Simulation summary

r²SCAN + transition-state theory with a kT/h prefactor predicts that an O vacancy near the interface of GeO2 on Ge(001) (1.9 Å into the amorphous GeO2 from interface 1, total charge 0, reaction: Ge-Ge + H2O → Ge-OH + H-Ge) (remark: one path at one site in one model; may include a change elsewhere in the stack; not checked against measurements) has a log10(k_f/s⁻¹) with zero-point energy correction at 125 °C of -7.2 and a log10(k_f/s⁻¹) with zero-point energy correction at 400 °C of 1.2.

DD-r²SCAN gives the complex formed by a Sn atom occupying a Si lattice site and H at an interstitial site (Sn_{Si}–H_{i}) in alpha-quartz O2Si (total magnetic moment 0 μB for q = +1 and 1 μB for q = 0) a (+/0) level relative to the valence band maximum of 5.98 eV and a (+/0) level's depth below the conduction band minimum of 4.60 eV.